Task: estimate the WC result for IrCo2Ni [P4/mmm] (remark: not the ground state; doubtful: it includes the strain energy of another functional's geometry).
Answer: E_f 0.08 eV/atom